DFT results

| compound | symmetry | case | method | remark | result |
|---|---|---|---|---|---|
| ScTiCo4Al2 | P4/mmm | - | r2SCAN+rVV10 | - | average DOS within approximately ±0.2 eV of the Fermi level 0.410 states/eV per atom; spin polarisation near the Fermi level 94.55 %; maximum site-projected spin moment 0.522 Bohr magnetons |
| MgTi5 | P-6m2 | at 10 GPa | r2SCAN+D3(BJ)-ATM | - | average DOS within approximately ±0.2 eV of the Fermi level 0.809 states/eV per atom |
| YZrPt | P4/nmm | - | r2SCAN | - | average DOS within approximately ±0.2 eV of the Fermi level 0.894 states/eV per atom; ħω_p (directional average) 3.518 eV; Drude ħω_p (ab-plane component) 3.710 eV; Drude ħω_p (c-axis component) 3.098 eV; product of resistivity and electron mean free path, averaged over directions 14.48 10⁻¹⁶ Ω m²; resistivity–mean free path product in the basal plane 13.60 10⁻¹⁶ Ω m² |
| CdPdAu6 | I4/mmm | at 2 GPa | r2SCAN+SOC | doubtful | average DOS within approximately ±0.2 eV of the Fermi level 0.295 states/eV per atom |
| HfCoNiSi3 | R3m | -1% biaxial strain in the (0001) plane | r2SCAN | - | average DOS within approximately ±0.2 eV of the Fermi level 0.306 states/eV per atom; energy difference ΔE with respect to the unstrained lattice 2.578 meV/atom; avg. in-plane stress (+ = tension) -2.852 GPa |
| Sr4Ag2N | I4/mmm | - | optB88-vdW | - | average DOS within approximately ±0.2 eV of the Fermi level 0.507 states/eV per atom |
| CoZn3 | I4/mmm | - | LDA | - | average DOS within approximately ±0.2 eV of the Fermi level 0.557 states/eV per atom; mean carrier speed at the Fermi energy 3.643 10⁵ m/s |
| Y2Cu2Zn | Immm | - | TPSS | - | average DOS within approximately ±0.2 eV of the Fermi level 0.842 states/eV per atom |